DFT results

BaAg4 in Fmmm by MACE-MPA-0 (machine-learned potential) → volume 26 Å³/atom
monoclinic Al8Pt2RhCo3 in Cm by SevenNet-l3i5 (machine-learned potential) → volume 14 Å³/atom
tetragonal NiCaSb2 in P4/nmm by SevenNet-0 (machine-learned potential) → volume 23 Å³/atom
monoclinic Sn6Te2Se3 in C2 by PBEsol → volume 28 Å³/atom